Calculated properties

Within HISS, a (001)-oriented surface of ullmannite-type IrSbS (d_slab = 15.1 Å) is found to have an electron affinity χ of 4.28 eV.
Within HISS, a Rh atom occupying a Cu lattice site (Rh_Cu) in 2H delafossite AlCuO2 (dopant: Rh, 5.56%) (remark: doubtful) is found to have a calculated largest energy gap near the Fermi level of 1.826 eV.
Within MS0, Ta substituting for V in Y2V2O7 (space group Fd-3m) (1 in 8) (remark: doubtful: it includes the strain energy of another functional's geometry) is found to have a ΔE_sub of -1.29 eV.
A Hg atom occupying an Al lattice site (Hg_Al) (8-fold site) in Al3Ir2Mn (space group P4/mmm, #123) (on 1 of 12 sublattice sites) was studied in HSEsol, where its D(E) averaged from about 0.4 eV below to about 0.4 eV above EF equals 0.266 states/eV per atom, its spin polarisation near the Fermi level equals -46.28 %, its total spin magnetic moment of the cell equals 13.69 μ_B and its largest local magnetic moment (spin contribution) equals 3.686 μ_B.